LiEuH3 (space group Pm-3m) was studied in DFT-r2SCAN, where its shear modulus equals 53 GPa and its Young's modulus equals 116 GPa.

Pt2InSe3 (space group R-3m) was studied in DFT-r2SCAN, where its magnetic moment equals 0.00 μB per atom.